Ag3SF2 in Immm, orthorhombic, (010) slab, film thickness 7.3 Å
functional: r²SCAN
surface energy: 0.42 J/m²

Ta4C2N in R-3m, rhombohedral, (11-20) slab, film thickness 4.7 Å
functional: GGA-PBEsol
density of states within about 0.2 eV of the Fermi level: 0.609 states/eV per atom

CuBS2 in P21
functional: PET-OMat-S (machine-learned potential)
volume: 15.9 Å³ per atom

Cu4Ba2AsSb3 in C222, orthorhombic, Cd atom occupying a Sb lattice site (CdSb) (4-fold site), 1 out of 9
functional: GGA-PBEsol
density of states within about 0.4 eV of the Fermi level: 0.337 states/eV per atom

V2NiSe6 in C2/m, monoclinic, 2D sheet, 1L
functional: HSE06+D3(BJ)
calculated band gap: 0.00 eV

RhMo in P4/mmm, tetragonal, (110) slab, film thickness 7.7 Å
functional: r²SCAN
surface energy: 3.04 J/m²

W5S7Se3 in Cm, monoclinic, 2D sheet, 2-layer
functional: r²SCAN+D3(BJ)
cleavage energy: 0.48 J/m²

SnZr3 in Cmcm, orthorhombic
functional: MGGAC
density of states within about 0.2 eV of the Fermi level: 0.730 states/eV per atom

Hf2SSe3 in Pmn21, orthorhombic, 2D sheet, 2-layer
functional: LDA
mean electron effective mass: 0.33 electron masses

Fe4Pt3Pd2 in C2/m, (001) surface, 23.0 Å film
functional: r²SCAN
net magnetic moment: 1.65 μB per atom

CoZrSi in Pnma, orthorhombic, (010) slab, film thickness 5.7 Å
functional: GGA-PBEsol
density of states within about 0.2 eV of the Fermi level: 0.778 states/eV per atom

Ag2SnSe3 in Imm2, (010) surface, 18.9 Å film
functional: HSE06
remark: doubtful
electron affinity: 5.15 eV

CuAuBa2As2 in P-6m2, hexagonal, (11-20) slab, film thickness 8.8 Å
functional: r²SCAN
surface energy: 0.68 J/m²

Al7GaP3As5 in Pm, monoclinic, neutral Al-site vacancy (VAl) (site 7 of 7), 32 atoms per supercell
functional: HSE06
calculated widest gap near the Fermi level: 1.414 eV
calculated gap between filled and empty levels: 0.000 eV

Pt4Mo in I4/mmm, tetragonal
functional: revTPSS
density of states within about 0.4 eV of the Fermi level: 1.024 states/eV per atom

HfCoFeSi2 in I-4m2, tetragonal, Ga atom occupying a Co lattice site (GaCo), 1 out of 5
functional: PET-OMat-S (machine-learned potential)
substitution energy: 1.89 eV

Ga3Ni2Ca2 in C2/m, monoclinic, (100) slab, film thickness 4.5 Å
functional: GGA-PBEsol
surface energy: 1.00 J/m²

kotulskite (PdTe) in P63/mmc, Se substituting for Pd, 1 in 16
functional: r²SCAN-L
remark: doubtful: it includes the strain energy of another functional's geometry
substitution energy: 1.63 eV

W4Te7S in Pm, monoclinic
functional: MS-PBEl
remark: doubtful: it includes the strain energy of another functional's geometry
energy of mixing from WTe2 and WS2 in the Pmn21 structure: 33.76 meV/atom

In3P2As in Pmm2, orthorhombic
functional: r²SCAN
hole mass (harmonic mean over directions): 0.130 m_e

CaIn2Bi2 in P63/mmc
functional: mBEEF
calculated gap between filled and empty levels: 0.000 eV

Mo4S5Se2Te in Pm
functional: PET-MAD-S 1.6+D3(BJ) (machine-learned potential)
shear modulus (Hill average): 28.92 GPa
Young's modulus (Hill average): 70.61 GPa
Poisson's ratio (Hill average): 0.221

Mo3ZrC2N2 in C2/m, monoclinic, (010) slab, film thickness 7.4 Å
functional: GGA-PBEsol
density of states within about 0.2 eV of the Fermi level: 0.525 states/eV per atom

Pd3Eu in Pm-3m, cubic
functional: r²SCAN
remark: doubtful: it includes the strain energy of another functional's geometry
formation energy: -0.58 eV per atom

RhTaBaO6 in P312, trigonal, (11-20) slab, film thickness 5.3 Å
functional: HSE06
calculated band gap: 2.17 eV

FeAl2V in Fmmm, orthorhombic
functional: PBEsol+SOC
net magnetic moment: 0.84 μB per atom

RuSc2LiO6 in P21/c, monoclinic
functional: HSE06
remark: not the ground state
calculated widest gap near the Fermi level: 2.038 eV
calculated gap between filled and empty levels: 2.038 eV
largest spin moment on one atom: 1.839 μB

GaRh3 in Pm-3m, cubic, (311) slab, film thickness 11.4 Å
functional: r²SCAN
density of states within about 0.2 eV of the Fermi level: 1.160 states/eV per atom

Ni2BaSi in P63/mmc, hexagonal
functional: GGA-PBEsol
remark: without LO-TO splitting
highest zone-center phonon frequency: 365 cm⁻¹

InCa5 in P4/mmm, tetragonal, Pb atom occupying an In lattice site (PbIn), 1 out of 4
functional: GGA-PBEsol
remark: doubtful
substitution energy: -0.25 eV

NiMnS4 in Imma, orthorhombic, N atom occupying a S lattice site (NS) (next to 2 Mn and 1 Ni), x_N = 12.5%
functional: r²SCAN
remark: not the ground state; doubtful: the result may have an error that comes from the set-up or the analysis
largest spin moment on one atom: 2.615 μB

Pt8Te in I4/mmm, (001) surface, 4.0 Å film
functional: HSE06
calculated band gap: 0.00 eV